Computed values

An In_Ga center (2-fold site) in SrNi2Ga9 (space group P6/mmm) (1 in every 18 substituted) was studied in r2SCAN (remark: doubtful: the cell's symmetry or starting geometry may have kept it from a lower structure), where its mean distance from the doped site to its 2 nearest neighbours equals 2.422 Å. Within r2SCAN, a vanadium atom occupying a Nb lattice site in Nb4BSi (space group P4/mcc) (1 in every 16 substituted) (remark: doubtful: the cells may differ in a second way, such as a distortion that only some of them made, so their differences needn't come from the stated change) is found to have a mean distance from the doped site to its 2 nearest neighbours of 2.300 Å. A Se_Cl center in MgInCl3 (space group Pm-3m) (1 in every 24 substituted) was studied in r2SCAN (remark: doubtful: the cell's symmetry or starting geometry may have kept it from a lower structure), where its mean distance from the doped site to its 2 nearest neighbours equals 2.678 Å and its change in volume per atom equals 1.007 %. A Br_O center (6-fold site) in Ca2Ga2O5 (space group Ima2) (1 in every 20 substituted) was studied in r2SCAN (remark: doubtful: a label or description may not fit the structure that was computed), where its mean distance from the doped site to its 2 nearest neighbours equals 2.637 Å.